1. β-Si3N4(0001) with 6.0 NH2 and 6.0 NH per nm², band of the N-H stretch of hydrogen-bonded NH2 bonded to Hf and Si (the higher in wavenumber of 2 such; one mode per cell) at the reacting site before the step N-HfCl2(NH2)* + NH3 → N-HfCl(NH2)2* + HCl (earlier: HfCl4 binds at N-H and loses Cl as HCl, then NH3 replaces the grafted group's Cl with NH2, releasing HCl), 1.5 nm² cell: r2SCAN+rVV10 (remark: not checked against measurements) IR intensity per cell from the dynamic dipole normal to the surface 34 km/mol
2. intermediate of the gas-phase ligand exchange Rh(acac)(cod) + SiH2Cl2 → RhH(cod) + SiHCl2OC(CH3)(CHC(CH3)(O)), singlet, whose only reacting bonds are the old Rh-O and the new Rh-H, off the path; acac: acetylacetonate, cod: 1,5-cyclooctadiene: PW6B95-D3(BJ)//ωB97X-D3(BJ) (remark: not checked against measurements) relative enthalpy at 298 K (vs. separated reactants) -17.8 kJ mol⁻¹